Computed values

CaLa2RhS4O2 (P-1) was studied in r2SCAN (remark: doubtful: the cell and its end members may not have kept one structure), where its energy of mixing ΔE_mix (reference states: CaLa2RhO6 and CaLa2RhS6, both in space group R-3) equals -62.19 meV per atom.